Computed values

Compound & Space group & Case & Method & Result \\
\hline
Ga5N2PAs2 & R3m & -1.6% biaxial strain in the (0001) plane & r2SCAN & lattice strain perpendicular to the (0001) planes 0.793 % \\
Pd₃Te₂ & Cmcm & - & PBEsol & formation energy per atom -0.4 eV per atom \\